DFT results

Formula	Space group	Functional	Result
thallium barium silver oxide (Tl$_{2}$Ba$_{2}$AgO$_{6}$)	#12	r2SCAN meta-GGA	orbital-resolved DOS at E$_{F}$ for Tl 6s (eV⁻¹ per Tl atom) 0.070; orbital-resolved DOS at E$_{F}$ for Tl 6p (eV⁻¹ per Tl atom) 0.025; orbital-resolved DOS at E$_{F}$ for Ag 4d (eV⁻¹ per Ag atom) 0.26; orbital-resolved DOS at E$_{F}$ for Ba 5d (eV⁻¹ per Ba atom) 0.007; orbital-resolved DOS at E$_{F}$ for O 2p (eV⁻¹ per O atom) 0.12
intermetallic CaMg$_{3}$Zn$_{4}$	#51	r2SCAN meta-GGA	orbital-resolved DOS at E$_{F}$ for Ca 3d (eV⁻¹ per Ca atom) 0.78; orbital-resolved DOS at E$_{F}$ for Zn 3d (eV⁻¹ per Zn atom) 0.006
intermetallic BaPtBi$_{3}$	#31	r2SCAN+rVV10	orbital-resolved DOS at E$_{F}$ for Ba 5d (eV⁻¹ per Ba atom) 0.24; orbital-resolved DOS at E$_{F}$ for Pt 5d (eV⁻¹ per Pt atom) 0.27; orbital-resolved DOS at E$_{F}$ for Bi 6s (eV⁻¹ per Bi atom) 0.045; orbital-resolved DOS at E$_{F}$ for Bi 6p (eV⁻¹ per Bi atom) 0.48
intermetallic Hf$_{3}$Pd$_{2}$Zn	#99	r2SCAN meta-GGA	orbital-resolved DOS at E$_{F}$ for Hf 5d (eV⁻¹ per Hf atom) 0.67; orbital-resolved DOS at E$_{F}$ for Pd 4d (eV⁻¹ per Pd atom) 0.22; orbital-resolved DOS at E$_{F}$ for Zn 3d (eV⁻¹ per Zn atom) 0.009
La4RhPt	P21/m	r2SCAN meta-GGA	orbital-resolved DOS at E$_{F}$ for La 5d (eV⁻¹ per La atom) 1.08; orbital-resolved DOS at E$_{F}$ for La 4f (eV⁻¹ per La atom) 0.11; orbital-resolved DOS at E$_{F}$ for Rh 4d (eV⁻¹ per Rh atom) 0.25; orbital-resolved DOS at E$_{F}$ for Pt 5d (eV⁻¹ per Pt atom) 0.14
lithium protactinium titanium telluride (Li$_{3}$PaTi$_{2}$Te$_{6}$)	#12	r2SCAN+rVV10	orbital-resolved DOS at E$_{F}$ for Pa 6d (eV⁻¹ per Pa atom) 0.016; orbital-resolved DOS at E$_{F}$ for Pa 5f (eV⁻¹ per Pa atom) 0.24; orbital-resolved DOS at E$_{F}$ for Ti 3d (eV⁻¹ per Ti atom) 0.22; orbital-resolved DOS at E$_{F}$ for Te 5s (eV⁻¹ per Te atom) 0.00; orbital-resolved DOS at E$_{F}$ for Te 5p (eV⁻¹ per Te atom) 0.009
scandium gallium sulfide (Sc$_{4}$Ga$_{2}$S)	#12	r2SCAN meta-GGA	orbital-resolved DOS at E$_{F}$ for Sc 3d (eV⁻¹ per Sc atom) 1.04; orbital-resolved DOS at E$_{F}$ for Ga 4s (eV⁻¹ per Ga atom) 0.012; orbital-resolved DOS at E$_{F}$ for Ga 4p (eV⁻¹ per Ga atom) 0.27; orbital-resolved DOS at E$_{F}$ for S 3p (eV⁻¹ per S atom) 0.036
α-Sb$_{2}$Zr	-	r2SCAN meta-GGA	orbital-resolved DOS at E$_{F}$ for Zr 4d (eV⁻¹ per Zr atom) 0.23; orbital-resolved DOS at E$_{F}$ for Sb 5s (eV⁻¹ per Sb atom) 0.012; orbital-resolved DOS at E$_{F}$ for Sb 5p (eV⁻¹ per Sb atom) 0.12
intermetallic Ag$_{2}$Zn$_{9}$Al	#123	r2SCAN meta-GGA	orbital-resolved DOS at E$_{F}$ for Ag 4d (eV⁻¹ per Ag atom) 0.051; orbital-resolved DOS at E$_{F}$ for Zn 3d (eV⁻¹ per Zn atom) 0.008; orbital-resolved DOS at E$_{F}$ for Al 3p (eV⁻¹ per Al atom) 0.28
intermetallic ScHfCo$_{10}$	#47	r2SCAN meta-GGA	orbital-resolved DOS at E$_{F}$ for Sc 3d (eV⁻¹ per Sc atom) 0.58; orbital-resolved DOS at E$_{F}$ for Hf 5d (eV⁻¹ per Hf atom) 0.68; orbital-resolved DOS at E$_{F}$ for Co 3d (eV⁻¹ per Co atom) 0.77
intermetallic Pt$_{5}$Ga	#65	r2SCAN meta-GGA	orbital-resolved DOS at E$_{F}$ for Pt 5d (eV⁻¹ per Pt atom) 0.96; orbital-resolved DOS at E$_{F}$ for Ga 4s (eV⁻¹ per Ga atom) 0.11; orbital-resolved DOS at E$_{F}$ for Ga 4p (eV⁻¹ per Ga atom) 0.11
strontium silver indium antimonide (Sr$_{2}$Ag$_{3}$InSb$_{4}$)	#115	r2SCAN+rVV10	orbital-resolved DOS at E$_{F}$ for Sr 4d (eV⁻¹ per Sr atom) 0.10; orbital-resolved DOS at E$_{F}$ for Ag 4d (eV⁻¹ per Ag atom) 0.032; orbital-resolved DOS at E$_{F}$ for In 5s (eV⁻¹ per In atom) 0.21; orbital-resolved DOS at E$_{F}$ for In 5p (eV⁻¹ per In atom) 0.14; orbital-resolved DOS at E$_{F}$ for Sb 5s (eV⁻¹ per Sb atom) 0.039; orbital-resolved DOS at E$_{F}$ for Sb 5p (eV⁻¹ per Sb atom) 0.25
AtCa$_{2}$NiO$_{6}$	#14	r2SCAN+U	orbital-resolved DOS at E$_{F}$ for Ca 3d (eV⁻¹ per Ca atom) 0.003; orbital-resolved DOS at E$_{F}$ for Ni 3d (eV⁻¹ per Ni atom) 0.035; orbital-resolved DOS at E$_{F}$ for At 6p (eV⁻¹ per At atom) 0.00; orbital-resolved DOS at E$_{F}$ for O 2p (eV⁻¹ per O atom) 0.062
C$_{3}$Ga$_{2}$N$_{3}$Zr$_{8}$	#164	r2SCAN meta-GGA	orbital-resolved DOS at E$_{F}$ for Zr 4d (eV⁻¹ per Zr atom) 0.32; orbital-resolved DOS at E$_{F}$ for Ga 4s (eV⁻¹ per Ga atom) 0.016; orbital-resolved DOS at E$_{F}$ for Ga 4p (eV⁻¹ per Ga atom) 0.15; orbital-resolved DOS at E$_{F}$ for C 2p (eV⁻¹ per C atom) 0.031; orbital-resolved DOS at E$_{F}$ for N 2p (eV⁻¹ per N atom) 0.052
IrZnIn	Pmmm	r2SCAN meta-GGA	orbital-resolved DOS at E$_{F}$ for Ir 5d (eV⁻¹ per Ir atom) 0.37; orbital-resolved DOS at E$_{F}$ for Zn 3d (eV⁻¹ per Zn atom) 0.012; orbital-resolved DOS at E$_{F}$ for In 5s (eV⁻¹ per In atom) 0.023; orbital-resolved DOS at E$_{F}$ for In 5p (eV⁻¹ per In atom) 0.22
ordered NbW$_{1.5}$Mo$_{0.5}$	#74	r2SCAN meta-GGA	orbital-resolved DOS at E$_{F}$ for Nb 4d (eV⁻¹ per Nb atom) 0.33; orbital-resolved DOS at E$_{F}$ for W 5d (eV⁻¹ per W atom) 0.38; orbital-resolved DOS at E$_{F}$ for Mo 4d (eV⁻¹ per Mo atom) 0.33